DFT results

rock-salt TiC in Fm-3m, cubic, Gd incorporated on the Ti sublattice, 1 in 16 / SevenNet-l3i5 (machine-learned potential) / substitutional energy 3.4 eV
NbWIr6 in P-6m2, Ti substituting for W, 1 in 6 / DFT (PBEsol) / substitutional energy -1.6 eV
Sc<sub>3</sub>Te<sub>4</sub> in Pbam, orthorhombic, Br incorporated on the Te sublattice (4-fold site), 1 in 16 / BLYP (remark: doubtful: it includes the strain energy of another functional's geometry) / substitutional energy -0.2 eV
CaPt<sub>4</sub>Ga<sub>6</sub> in P-6m2, hexagonal, Si incorporated on the Ga sublattice (5-fold site), 1 in 18 / r2SCAN+SOC (remark: doubtful: it includes the strain energy of another functional's geometry) / substitutional energy 0.0 eV
PdAgZn2 in Fm-3m, Pt substituting for Pd, 1 in 8 / DFT (PBEsol) / substitutional energy 0.0 eV
Zr3O in P6322, Cr substituting for Zr, 1 in 18 / r2SCAN+rVV10 (remark: doubtful: it includes the strain energy of another functional's geometry) / substitutional energy 1.7 eV
chalcopyrite AgAlTe<sub>2</sub>, vanadium incorporated on the Al sublattice, 1 in 8 / MACE-MPA-0+D3(BJ) (machine-learned potential) / substitutional energy 1.3 eV
TiSe<sub>2</sub>, P incorporated on the Se sublattice in a sheet, 1 in 24 / BEEF-vdW (remark: doubtful: it includes the strain energy of another functional's geometry) / substitutional energy 1.5 eV
h-YInO<sub>3</sub>, Pb incorporated on the In sublattice, 1 in 6 / DFT (PBEsol) / substitutional energy 2.3 eV
Cr3Si-type Ti<sub>3</sub>Pt, Ta incorporated on the Ti sublattice, 1 in 24 / hybrid DFT (HSE06) / substitutional energy 0.0 eV
CaMgSc<sub>4</sub>O<sub>8</sub> in R3m, rhombohedral, Ag incorporated on the Ca sublattice, 1 in 4 / SevenNet-0+D3(BJ) (machine-learned potential) (remark: doubtful) / substitutional energy 6.3 eV
Ca2Zn3Al in P63/mmc, Mg substituting for Zn, 1 in 18 / DFT (PBEsol) / substitutional energy 0.4 eV
D022 NbAl<sub>3</sub>, As incorporated on the Nb sublattice, 1 in 9 / r2SCAN+SOC / substitutional energy 3.7 eV
chalcopyrite CuGaS<sub>2</sub> in I-42d, tetragonal, Sn incorporated on the Ga sublattice, 1 in 8 / optB86b-vdW (remark: doubtful: it includes the strain energy of another functional's geometry) / substitutional energy 1.7 eV
MgPt<sub>2</sub>Ga in I4/mmm, tetragonal, Cd incorporated on the Mg sublattice, 1 in 8 / r2SCAN+D3(BJ) / substitutional energy 1.5 eV
VMoSb<sub>4</sub> in Cm, monoclinic, Bi incorporated on the Sb sublattice (next to 2 Mo, 3 Sb and 1 V), 1 in 24 / PET-OMat-S (machine-learned potential) / substitutional energy 0.7 eV